Simulation summary

Q: What does RPBE give for diffusion of the interstitial B along the (101) twin boundary in MnP-type NiSi (remark: not checked against measurements)?
A: The defect segregation energy with respect to bulk NiSi (negative = bound) is -1.91 eV.